| Crystal | System | Method | Remark | Result |
|---|---|---|---|---|
| pristine Ru(0001) | reaction Ru(acac)3 → Ru(acac)2* + acac* (Ru(acac)3 = tris(acetylacetonato)ruthenium) at a full inhibitor layer of butanethiol (bound by BuSH → C4H9S* + ½ H2; 5.7 per nm²), supercell area 1.57 nm², p_gas = 10 Pa | transition-state theory on optB88-vdW//r²SCAN+rVV10 | not checked against measurements; a surface atom is drawn up, over an unknown barrier; from a constrained structure, not a true saddle; with estimated vibrations | log10 of the rate constant of the reaction from the adsorbed state in s⁻¹ (250 °C) -54.2 |
| pristine W(110) | HfI4 adsorbed on a full inhibitor layer of aniline (bound by aniline → C6H6N* + ½ H2; 2.7 per nm²), less one molecule per cell,, supercell area of 1.48 nm² | transition-state theory on r²SCAN+rVV10 | not checked against measurements; with estimated vibrations | Arrhenius activation energy of molecular desorption (250 °C) 2.68 eV; log10 of the prefactor of molecular desorption in s⁻¹ (250 °C) 18.8; log10 of the rate constant of molecular desorption in s⁻¹ (150 °C) -13.2; log10 of the rate constant of molecular desorption in s⁻¹ (250 °C) -7.1; log10 of the rate constant of molecular desorption in s⁻¹ (350 °C) -2.9 |
| amorphous SiO2 with 4.1×10¹⁴ OH/cm² | reaction CoCp(CO)2 → Co(C5H5)(CO)* + CO (CoCp(CO)2 = dicarbonyl(cyclopentadienyl)cobalt) at a full inhibitor layer of bis(dimethylamino)dimethylsilane (bound by SiMe2(NMe2)2 + H* → SiC4H12N* + C2H7N; 2.1 per nm²), less one molecule per cell,, supercell area of 1.45 nm² | ωB97M-V//r²SCAN+rVV10 | not checked against measurements; one patch of a glass that a learned potential made; the reference layer relaxed to a lower form; the slab has a lower form | transition-state energy (relative to the separated reactants) 1.00 eV; activation barrier (from the adsorbed state) 1.72 eV; shift of the transition-state energy by the inhibitor (inhibited less uninhibited surface, each at its best site) 0.07 eV; reaction energy (from the separated reactants to the adsorbed products) 0.82 eV; reaction energy (from the separated reactants to the separated products) 1.03 eV |
| amorphous HfO2 with 6.7×10¹⁴ OH/cm² | ZrCl4 adsorbed on a full inhibitor layer of aniline (bound by aniline + OH* → C6H6N* + H2O; 4.2 per nm²), supercell area of 1.19 nm² | HSE06-D3(BJ)//r²SCAN+rVV10 | not checked against measurements; one patch of a glass that a learned potential made | molecular adsorption energy (negative if bound) -0.71 eV |
| bare (100) face of TiN | bis(ethylcyclopentadienyl)ruthenium adsorbed on a full inhibitor layer of 1-octanethiol (bound by OctSH → C8H17S* + ½ H2; 5.6 per nm²), supercell area 1.78 nm², p_gas = 10 Pa | transition-state theory on r²SCAN+rVV10 | not checked against measurements; its electronic state is in doubt; with estimated vibrations | log10 of the equilibrium fractional coverage by the intact molecule, ignoring reactions (250 °C) -10.6 |
| pristine Cu(111) | reaction [C5H4N]* + Ru(chd)(CO)3 → [C5H4N]Ru(chd)(CO)2* + CO (Ru(chd)(CO)3 = tricarbonyl(1,3-cyclohexadiene)ruthenium) at a full inhibitor layer of pyridine (bound by pyridine → C5H4N* + ½ H2; 4.7 per nm²), supercell area 1.48 nm², p_gas = 10 Pa | transition-state theory on optB88-vdW//r²SCAN+rVV10 | not checked against measurements; a surface atom is drawn up, over an unknown barrier; from a constrained structure, not a true saddle; with estimated vibrations | Arrhenius activation energy of the reaction from the adsorbed state (250 °C) 2.99 eV; log10 of the rate constant of the reaction from the adsorbed state in s⁻¹ (250 °C) -14.8; log10 of the reaction probability per collision (250 °C) -28.4 |